Q: What does optB88-vdW//rev-vdW-DF2 give for the reaction Rh(EtCp)(chd)* + O* → Rh(cyclo[C(CHCH3)CHCHCHCH])(chd)* + OH* on Rh(211) precovered with 7.9 O per nm² (1.78 nm² cell, chd: 1,3-cyclohexadiene) (remark: the same calculation in rev-vdW-DF2 missed its lab check on clean surfaces' barriers; the layer rearranges into a higher form than its reference, and a lower one may exist; the clean surface's cell may differ in width; it binds differently on the clean surface)?
A: The transition-state destabilisation relative to the clean surface, both energies referenced to the gas (positive = less stable) is 1.68 eV.

Q: What does RPBE//rev-vdW-DF2 give for the reaction Ir(MeCp)(cod)* → Ir(MeCp)* + cod* on Ir(111) precovered with 0.6 (MeCp) per nm² (1.61 nm² cell, cod: 1,5-cyclooctadiene) (remark: DFT didn't follow the whole path; it binds differently on the clean surface; the clean surface's value is doubtful)?
A: The transition-state destabilisation relative to the clean surface, both energies referenced to the gas (positive = less stable) is 0.42 eV.

Q: What does RPBE//rev-vdW-DF2 give for the reaction MoHCp(CO)3* → MoH(CO)3* + (Cp)* on Mo(110) precovered with 9.1 CO per nm² (1.75 nm² cell) (remark: only an estimate, as no saddle converged; the clean surface's value is doubtful)?
A: The transition-state destabilisation relative to the clean surface, both energies referenced to the gas (positive = less stable) is 3.87 eV.

Task: estimate the RPBE//rev-vdW-DF2 result for the reaction HCOOH* → HCO* + OH* on Ru(10-15) precovered with 2.2 tmm per nm² (1.35 nm² cell, tmm: trimethylenemethane) (remark: the layer has a lower arrangement that the search missed; counts from the reactant's rearranged layer; the search may have missed a lower arrangement of the layer).
Answer: transition-state destabilisation relative to the clean surface, both energies referenced to the gas (positive = less stable) 0.09 eV

Task: estimate the rev-vdW-DF2 result for the reaction SiCl4* → SiCl3* + Cl* on Ni-terminated δ-Ni2Si(100) (axes b < a < c) precovered with 5.7 CO per nm² (1.05 nm² cell) (remark: this method missed its lab check on clean surfaces' barriers; the layer rearranges into a higher form than its reference, and a lower one may exist; it binds differently on the clean surface; the clean surface's value is doubtful).
Answer: transition-state destabilisation relative to the clean surface, both energies referenced to the gas (positive = less stable) 0.69 eV

Task: estimate the optB88-vdW//rev-vdW-DF2 result for Ni(iPr-amd)2* → Ni(CH3CH(CH2)NC(CH3)NCH(CH3)CH3)(iPr-amd)* + H* on Al/Ni-terminated NiAl(110) at a CH3CH(CH2)CH3 precoverage of 1.8 nm⁻² (1.64 nm² cell, iPr-amd: N,N'-diisopropylacetamidinate) (remark: the same calculation in rev-vdW-DF2 missed its lab check on clean surfaces' barriers; the clean surface was searched harder than the layer; it binds differently on the clean surface).
Answer: transition-state destabilisation relative to the clean surface, both energies referenced to the gas (positive = less stable) 0.15 eV